Computed values

[BEEF-vdW] tetragonal Pd5Ni [P4/mmm, no. 123], (110) surface plane, 5.8 Å thick film: net magnetic moment = 0.40 μB per atom
[HSEsol] triclinic MnPdNi4 [P-1, no. 2]: net magnetic moment = 1.26 μB per atom
[PBEsol] Fe7Co2Al3 [Immm]: net magnetic moment = 1.37 μB per atom
[SOGGA] trigonal CoNi4Cu3 [P3m1, no. 156], (11-20) surface plane, 6.2 Å thick film: net magnetic moment = 0.52 μB per atom